First-principles data

The etch step (*Si)(*SiH)2SiH + HCl(g) → (*Si)(*SiH)2SiCl + H2(g) (HCl replacing H) on Si(110), with one H on each top Si atom (1.25 nm² cell) was studied in r²SCAN+rVV10, where its equilibrium length of the product's new Si-Cl bond equals 2.09 Å.